6-coordinate surface site on α-AlF₃(011̄2), reaction Al(C2H5)2* + F* + C2H6(g) → Al(C2H5)3* + HF(g) at a top Al atom (originally bonded to 6 F), lateral cell area of 1.92 nm² / RPBE//r2SCAN+rVV10 (remark: not checked against measurements; a state may be metastable) / reaction energy of the ligand's uptake 2.77 eV
HF-mediated aqueous-phase cleavage of the Si-O bond at SiF₂-O in the ring SiF₂O(SiH₂O)₄, standing for SiO₂, 3 added explicit waters, c(etchant) = 1 mol/L, along the associative path / PBE0-D3(BJ)/SMD//B3LYP-D4 (remark: this method missed its lab check) / Gibbs free energy of the product complex relative to the separated reactants at 25 °C 30.8 kJ mol⁻¹
F dopant at the O site of amorphous In-Ga-O with cation ratio In:Ga = 1:1, O site originally coordinated by Ga (1.83 Å) and two In (2.09 and 2.10 Å) / DD-PBE0 (remark: a learned potential made the glass; not checked against measurements; one site in one model; includes a lasting rearrangement of the glass) / reaction energy ΔE for V_O (charge 0) + ½F₂ → filled site (charge +1) with E_F at the conduction band minimum (negative if favourable) -4.56 eV
germanium (100)-(2×1) whose dimers each hold one SH and one hydrogen, with all SH on the same side of the row, etch step (*Ge)2(*GeH)Ge(SH) + HCl(g) → (*Ge)2GeCl(SH) + *GeH2 (HCl breaking the Ge-Ge dimer bond), initial geometry of the site Ge: Ge–S 2.26 Å, Ge–Ge 2.45, 2.46 and 2.50 Å, 1.28 nm² in-plane cell / transition-state theory on ωB97M-V//r2SCAN+rVV10 (remark: r2SCAN+rVV10 missed its lab check on barriers; a lower path may exist) / log10 of the reaction rate per free site (s⁻¹) from the gas at 1 Torr and 25 °C -19.3 / log10 of the reaction rate per free site (s⁻¹) from the gas at 1 Torr and 250 °C -9.7 / log10 of the reaction rate per free site (s⁻¹) from the gas at 1 Torr and 600 °C -4.5 / lg(k/s⁻¹) at 25 °C, reactant already adsorbed -12.9 / lg(k/s⁻¹) at 250 °C, reactant already adsorbed -1.9